{"compound": "rock-salt rubidium hydride", "space_group": "Fm-3m", "method": "MACE-MPA-0 (a learned potential that was trained on PBE), at its own relaxed structure and not DFT's", "formation energy [eV/atom]": -0.2, "experimental value": "formation enthalpy -52.3 kJ/mol (single crystal, 298 K)"}
{"compound": "titanium dibromide", "space_group": "P-3m1", "method": "BEEF-vdW", "formation energy [eV/atom]": -1.1, "experimental value": "formation enthalpy -405.4 kJ/mol (298.15 K)"}